Simulation summary

With r2SCAN ΔSCF on r2SCAN+rVV10 geometries, we obtain for a C atom (in C5H13O2Si; bonded to 2 H, C and Si) of the adsorbed product of the step O-H* + Si(nPr)(OMe)3 → O-Si(nPr)(OMe)2* + MeOH on hydroxyl-covered monoclinic HfO<sub>2</sub>(-111) with OH densities of 2.3 nm⁻² (terminal) and 2.3 nm⁻² (bridging) (surface concentration Γ = 0.76 nm⁻²) (remark: not checked against measurements; the product may have lower forms) a core-level C 1s binding-energy shift (relative to C bonded to 2 H, C and Si in gaseous Si(nPr)(OMe)3) of -0.99 eV, an initial-state part of the C 1s shift (relative to C bonded to 2 H, C and Si in gaseous Si(nPr)(OMe)3) of 0.03 eV and a final-state (screening) part of the C 1s shift (relative to C bonded to 2 H, C and Si in gaseous Si(nPr)(OMe)3) of -1.02 eV.